Simulation summary

At the r2SCAN+rVV10 level, Ac2PbAt2 (R-3m) shows a formation energy of -1.22 eV/atom.
At the DFT (r2SCAN) level, Cu<sub>2</sub>MgSi<sub>4</sub>O<sub>12</sub> (P-1, no. 2) shows an electrons per atom (filled shells, Cu 3d) of 9.0, a band centre from the valence band top (filled shells, Cu 3d) of -2.57 eV, an electrons per atom (filled shells, Si 3p) of 0.9, a band centre from the valence band top (filled shells, Si 3p) of -4.63 eV, an electrons per atom (filled shells, O 2p) of 5.1 and a band centre from the valence band top (filled shells, O 2p) of -2.87 eV.
According to r2SCAN+rVV10, CsNaCeBr<sub>6</sub> (P-31c, no. 163) has a theoretical band gap of 1.54 eV.
According to r2SCAN+rVV10, Ba4GeP4 (P-43n) has an electrons per atom (filled shells, Ba 5p) of 6.0, a band centre from the valence band top (filled shells, Ba 5p) of -12.94 eV, an electrons per atom (filled shells, Ge 4s) of 1.3, a band centre from the valence band top (filled shells, Ge 4s) of -9.31 eV, an electrons per atom (filled shells, Ge 4p) of 2.6 and an electrons per atom (filled shells, P 3p) of 4.6.
At the DFT (r2SCAN) level, VGe (P2<sub>1</sub>3, no. 198) shows a mean Bader charge (V) of 0.85 e and a mean Bader charge (Ge) of -0.85 e.
At the DFT (r2SCAN) level, CaLaCo<sub>4</sub>B<sub>4</sub> (P4/mmm, no. 123) shows an absorption of a small sphere in water (400 to 700 nm) of 18 μm²/μm³ and an absorption of a small sphere in water (700 to 1350 nm) of 6.6 μm²/μm³.
According to r2SCAN+rVV10, Ba<sub>2</sub>PtAs<sub>2</sub> (C2/m, no. 12) has a states at the Fermi level per eV per atom of its element (Ba 5d) of 0.21, a states at the Fermi level per eV per atom of its element (Pt 5d) of 0.50, a states at the Fermi level per eV per atom of its element (As 4s) of 0.013 and a states at the Fermi level per eV per atom of its element (As 4p) of 0.47.
At the DFT (r2SCAN) level, LaYMn<sub>2</sub>Si<sub>4</sub> (Pm, no. 6) shows a volume of 18.5 Å³/atom.